Computed values

clean (110) surface of molybdenum, reaction Mo(CO)6 → Mo(CO)5* + CO* at a full inhibitor layer of pyridine (bound by pyridine → C5H4N* + ½ H2; 4.6 per nm²), less one molecule per cell,, A = 1.54 nm² per cell by optB88-vdW//r2SCAN+rVV10 (remark: not checked against measurements) → energy of the adsorbed products relative to the separated reactants -1.86 eV
otherwise H-covered 4H-SiC(000-1) with bilayer steps, reaction SiHCl(g) → SiHCl* (addition to dangling bonds; the Si atom bridges the two sites) at an atom of a step's edge and a top atom bonded to it (bare Si and bare C), 2.62 nm² cell by HSE06-D3(BJ)//r2SCAN+rVV10 (remark: not checked against measurements; other bonds change too) → energy of the product relative to the separated reactants -3.45 eV
bond scission of adsorbed Ni(CH2CHCH2)2 that gives Ni(CH2CHCH2)(CH2CHCH)* and H* on nickel (111) by optB88-vdW//rev-vdW-DF2 (remark: this method puts whole depositions too far uphill) → ΔE of reaction with adsorbates at infinite separation -0.47 eV
H–O bond scission of OH* to H* + O* over Ru(10-15) by optB88-vdW//rev-vdW-DF2 (remark: not checked against measurements) → ΔE of reaction with adsorbates at infinite separation -0.38 eV
bond scission of adsorbed CH3CH2CH2CH3 that gives CH3CH2CH2CH2* and H* on platinum (111) by optB88-vdW//rev-vdW-DF2 (remark: not checked against measurements) → ΔE of reaction with adsorbates at infinite separation 0.00 eV
a-HfO2 slab with 6.7 surface OH per nm², reaction O-H* + Hf(MeCp)2Me(OMe) → O-Hf(MeCp)2(OMe)* + CH4 (Hf(MeCp)2Me(OMe) = methoxo(methyl)bis(methylcyclopentadienyl)hafnium) at a full inhibitor layer of acetylacetone (enol) (bound by Hacac + OH* → C5H7O2* + H2O; 3.3 per nm²), A = 1.19 nm² per cell by ωB97M-V//r2SCAN+rVV10 (remark: not checked against measurements; a surface atom is drawn up, over an unknown barrier; one patch of a glass that a learned potential made) → energy of the adsorbed products relative to the separated reactants 0.09 eV
a-SiO2 slab with 4.1 surface OH per nm², reaction O-H* + SiMe2(C2H4CF3)(NMe2) → O-SiMe2(C2H4CF3)* + HNMe2 (SiMe2(C2H4CF3)(NMe2) = (dimethylamino)dimethyl(3,3,3-trifluoropropyl)silane), A = 1.45 nm² per cell by optB88-vdW//r2SCAN+rVV10 (remark: not checked against measurements; one patch of a glass that a learned potential made; the slab has a lower form) → energy of the adsorbed products relative to the separated reactants -1.83 eV, net reaction energy with reactants and products at infinite separation -1.25 eV, ΔE_des (gaseous product) 0.58 eV
reaction Al(CH3CH(CH2)CH3)(EtCp)* → Al(EtCp)* + CH3CH(CH2)CH3* on Al/Co-terminated CoAl(110) by rev-vdW-DF2 (remark: this method puts whole depositions too far uphill; the program warned about an electronic state) → ΔE of reaction with adsorbates at infinite separation 0.22 eV
reaction star-C4* → CCC* + C* on Co/Si-terminated CoSi(100), star-C4: three bare carbon atoms around a fourth by optB88-vdW//rev-vdW-DF2 (remark: not checked against measurements; the surface itself rearranges) → ΔE of reaction with adsorbates at infinite separation 0.15 eV
CH3NCH2* → CH2NCH2* + H* on the Mo/Si-terminated (110) surface of tetragonal MoSi2 by optB88-vdW//rev-vdW-DF2 (remark: not checked against measurements) → ΔE of reaction with adsorbates at infinite separation 0.51 eV
cyclo[CCH2CH2CHCHCH2CHCH]* + O* → cyclo[CCCH2CH2CHCHCH2CH]* + OH* on Rh(211) by rev-vdW-DF2 (remark: not checked against measurements) → ΔE of reaction with adsorbates at infinite separation -0.29 eV
scission of surface-bound Ir(CH2CHCH2)(CO)3 into surface-bound Ir(CO)3 and CH2CHCH2 on Ir(211) by rev-vdW-DF2 (remark: this method puts whole depositions too far uphill) → ΔE of reaction with adsorbates at infinite separation -2.48 eV
Si(111) with one Cl bonded to every outermost Si atom, etch step (*Si)SiCl3 + *Si-Cl → *Si-*Si + SiCl4(g), where the two that stay were already bonded before the step (SiCl4 leaving, with a neighbour's Cl; once the site has reacted with 2 HCl), surface area of 1.15 nm² per cell by RPBE//r2SCAN+rVV10 (remark: r2SCAN+rVV10 missed its lab check on desorption; includes the strain of a crowded layer) → ΔE_rxn (to separated products) -2.15 eV
W(110) with 5.3×10¹⁴ Cl/cm² on its terrace, etch step *WOCl2 + *Cl → WOCl3(g) (the W is an adatom, and takes Cl from the terrace), surface area of 1.13 nm² per cell by RPBE//r2SCAN+rVV10 (remark: not checked against measurements) → reaction energy to the adsorbed products, before desorption 0.43 eV, reaction energy to the adsorbed product in its most stable configuration found -0.03 eV
AlH2F* → AlHF* + H* on the Al-terminated Al3Ta(110) surface by optB88-vdW//rev-vdW-DF2 (remark: this method puts whole depositions too far uphill) → ΔE of reaction with adsorbates at infinite separation 0.68 eV
the reaction Al(CH3)Br* → AlBr* + CH3* on Al-terminated Al3Ti(110) by optB88-vdW//rev-vdW-DF2 (remark: this method puts whole depositions too far uphill) → ΔE of reaction with adsorbates at infinite separation 0.49 eV